Formula	System	Theory	Remark	Result
clean a-HfO₂ slab	S atom (in SH; bonded to H, and to Hf of the surface; accepting an H bond from O) of reacted H2S (split into SH (on Hf) and H (on O)), coverage 0.84 per nm²	r²SCAN ΔSCF on r²SCAN+rVV10 geometries	not checked against measurements; one small patch, and a learned potential made the glass; other products may be lower	S 2p3/2 binding energy shift relative to S bonded to 2 H in gas-phase H₂S -3.30 eV; initial-state term of ΔEB(S 2p3/2) relative to S attached to 2 H in H₂S gas -0.96 eV; final-state component ΔE_final of the S 2p3/2 shift from S bonded to 2 H in H₂S gas -2.34 eV
(110) NiF₂	reaction NiI* + F* + SiI4(g) → NiI2* + SiFI3(g) at a top Ni atom (originally bonded to 5 F), 1.20 nm² cell	r²SCAN+rVV10	not checked against measurements	ΔE of ligand uptake 0.30 eV
reaction [WO(OH)₃(H₂O)₂] + C₆H₈O₇ ⇌ [WO(C₆H₆O₇)(OH)(H₂O)] + 3 H₂O in aqueous solution	ligand, in any protonation state: citrate	PBE0-D3(BJ)/SMD//B3LYP-D4 with 12 explicit outer waters	not checked against measurements, and ωB97M-V/SMD's mean absolute error on binding constants is 2.5 log units	decadic logarithm of Keq at 25 °C 6.1
reaction CNH* → NH* + C* on Al/Cu-terminated η2-CuAl(001) (axes b < c < a)	-	RPBE//rev-vdW-DF2	the surface itself rearranges	activation energy from the adsorbed reactant 1.17 eV
intermediate in the aqueous cleavage of the Si-O bond of Si(OH)3-OH by F⁻	4 further explicit waters, etchant at 1 mol/L, associative path; at this point: adduct	B3LYP-D4/C-PCM	-	Si-O bond distance (bond to the leaving group) 1.679 Å; new Si–F bond length 1.766 Å; angle subtended at the central atom by the added group and the leaving group 89 deg
amorphous In-Zn oxide (In:Zn = 1:2)	In atom (bonded to 6 O at 2.06 to 2.46 Å), defect-free, quenched sample 7	r²SCAN	such values missed their lab check, which had only other elements; a learned potential made the glass	C_Q(¹¹⁵In) -269 MHz; EFG asymmetry parameter η 0.02
dissociation of adsorbed AlH₂Cl into AlH₂* and Cl* on Al-terminated ZrAl₃(110) (D0₂₃ structure)	-	optB88-vdW//rev-vdW-DF2	this method puts whole depositions too far uphill	reaction energy with each species adsorbed separately 0.17 eV
c-In₂O₃	Ti-C pair (Ti_In–C_O), charge +1, C1 symmetry, local vibrational mode: the highest of 2	r²SCAN	its lab check passed, but had no case like this	harmonic frequency ω 825 cm^-1; ω_harm (¹²C → ¹³C at the defect's C) 801 cm^-1